Within TASK, an O vacancy with 2 Al in place of 2 Hf beside it near the interface of amorphous HfO2 on amorphous SiO2 (1.2 Å into the amorphous HfO2 from interface 1) (remark: one site in one model; a metastable level in HSE06; the glass itself may hold the carrier; a nearby site is lower; a lower state of another sort isn't counted; includes a wider rearrangement of the stack; the same calculation in HSE06 missed its lab check) is found to have a thermodynamic transition level ε(-1/-2) relative to the valence band maximum of amorphous HfO2 of 4.49 eV. Within DFT-r2SCAN, an O vacancy near the interface of amorphous HfO2 on amorphous Al2O3 (0.1 Å into the amorphous Al2O3 from interface 1, at a site bonded to 1 Al + 2 Hf) (remark: one site in one model; a metastable level in HSE06; the glass itself may hold the carrier; the same calculation in HSE06 missed its lab check) is found to have a thermodynamic transition level ε(0/-1) relative to the valence band maximum of amorphous HfO2 of 4.06 eV.